hafnium zirconium niobium oxide (Hf2ZrNbO8) (No. 115) (+2.4% biaxial strain in the (001) plane, other dimensions held) was studied in PBEsol, where its energy relative to the unstrained cell equals 22.82 meV/atom and its mean in-plane stress, positive in tension equals 13.94 GPa.
Within PET-MAD-S 1.6 (machine-learned potential), Ti3Al (P63/mmc) (+3.6% shear strain between [0001] and [1-100]) is found to have an energy relative to the unstrained cell of 4.059 meV/atom and a shear stress of 2.173 GPa.